When rhombohedral Ta2Mo2O11 (tantalum molybdenum oxide) in #166 (+2.25% uniaxial strain along [11-20], other dimensions held) is calculated with PBE+D3(BJ), the E_strain is 3.359 meV per atom and the tension-positive uniaxial stress is 3.401 GPa.
When trigonal Se in #152 (+4.5% shear strain between [11-20] and [1-100]) is calculated with PBE+D3, the E_strain is 1.574 meV per atom and the τ is 0.441 GPa.